DFT results

Formula  Symmetry  Theory  Calculated Eg^dir [eV]
C₄H₈N₂O₃  P2₁  r2SCAN+rVV10  4.87